Q: What does DFT-r2SCAN give for P-Ti3AlC?
A: The V/N is 14.5 Å³/atom.

Task: estimate the DFT (LDA) result for ZnYPd2 (space group P4/mmm, No. 123).
Answer: V/N 16.7 Å³/atom

Task: estimate the PET-OMAD-S (machine-learned potential) result for Pt2CdCu (space group P4mm, No. 99).
Answer: V/N 15.0 Å³/atom

Q: What does DFT (LDA) give for BaRh2Si (space group R-3m, No. 166)?
A: The V/N is 20.1 Å³/atom.